Q: What does r2SCAN+D4 give for the (100) facet of orthorhombic BaSrCdAs$_2$ in Cmc2$_1$, no. 36 (film 9.0 angstroms in thickness)?
A: The calculated smallest direct gap is 0.914 eV.

Task: estimate the r2SCAN+D4 result for cubic Cs2CeCl6 in Fm-3m.
Answer: calculated smallest direct gap 2.021 eV